Calculated properties

* Si(001)-2×1 with adsorbed H on all spectator sites, band of the bend of GeH bonded to three Si (2 modes per cell) at the reacting site before the step I* + H* → HI(g) (at facing atoms of two dimer rows (Si-I and Ge-H)), cell covering 2.4 square nanometres: r2SCAN+rVV10 (remark: not checked against measurements) IR intensity per cell with the field normal to the surface 0.2 km/mol
* α-cristobalite SiO2(101) surface with 4.9 single silanol groups per nm², band of the O-H stretch of weakly hydrogen-bonded OH bonded to Si (the lower in wavenumber of 2 such; 3 modes per cell) at the reacting site before the step O-SiMe3* + BCl3 → O-BCl2* + SiMe3Cl (earlier: SiMe3(NMe2) binds at O-H and loses NMe2 as HNMe2), cell covering 1.6 square nanometres: PBEsol (remark: not checked against measurements; rough, from few k-points) in-plane IR intensity per cell (x + y) 1600 km/mol
* amorphous InGaZnO4 slab bearing 6.9 OH per square nanometer of surface, band of the Si-H stretch of SiH3 bonded to O (the 2nd highest in wavenumber of 3 such; one mode per cell) at the reacting site before the step O-SiH3* + H2O → O-SiH2(OH)* + H2 (earlier: SiH3(NiPr2) binds at O-H and loses NiPr2 as HNiPr2), cell covering 1.2 square nanometres: PBEsol (remark: not checked against measurements; one small patch, and a learned potential made the glass) IR intensity per cell with the field normal to the surface 20 km/mol